Formula & Symmetry & Case & Theory & Relative energy taking the R3 atomic ordering with 71% unlike-species pairs as zero [meV/atom] \\
\hline
AcCd2BiO6 & R3 & R3 order with 50% unlike pairs & MACE-MPA-0 (machine-learned potential) & 8.151 \\